Calculated properties

Within PET-MAD-S 1.6 (machine-learned potential), TiPt₃Si₃Ge (Pm) (-2% uniaxial strain along [010]) is found to have a volume per atom of 15 Å^3/atom.

NbNiSi (F-43m) was studied in MACE-MPA-0 (machine-learned potential), where its B_0 equals 176 GPa.

Within r²SCAN+rVV10, CaZrPd2Pb (Cmmm) (at 2 GPa) (remark: doubtful: the k-mesh, or the interpolation on it, may be too coarse) is found to have a DOS near E_F (about ±0.2 eV) of 0.469 states/eV per atom.

Within r²SCAN+rVV10, Al₆Te₂Se₃S (Cm) is found to have a hole conductivity effective mass (directional harmonic mean) of 0.507 mₑ.

Sr2TiMnO6 (P4/mmm) (at 12 GPa) was studied in PBE+U (remark: not the ground state; doubtful), where its DOS near E_F (about ±0.2 eV) equals 0.047 states/eV per atom and its spin polarization near E_F equals -16.41 %.

SiGe (P6₃/mmc) was studied in GFN1-xTB (tight binding), where its volume per atom equals 23 Å^3/atom.

zirconium tantalum carbide (ZrTaC₂) (P4/mmm) (+6.75% shear strain between [001] and [110]) was studied in DFT (PBEsol), where its min. optical phonon freq. at Γ (imag. as negative) equals 180.8 1/cm.

MoAg intermetallic (R3̄m) was studied in DFT (PBEsol), where its volume per atom equals 16 Å^3/atom.

Within DFT (PBEsol), Mg3MnO4 (Pm-3m) (+2% biaxial strain in the (001) plane, other dimensions held) is found to have a m_e* of 0.32 mₑ.

Within DFT (PBEsol), hexagonal FeGe (P6/mmm) (+3.6% shear strain between [0001] and [1-100]) is found to have a mean nearest-neighbor separation of 2.415 Å, a d_min(Fe–first shell) of 2.400 Å and a longest Fe bond length in the first coordination shell of 2.483 Å.

niobium boride (Nb₅B₆) (Cmmm) was studied in SevenNet-0 (machine-learned potential), where its E_f equals -0.8 eV/atom.

Within PBE+D3(BJ), WMoS₃Se (P3m1) is found to have a calculated band-gap energy of 0.7 eV.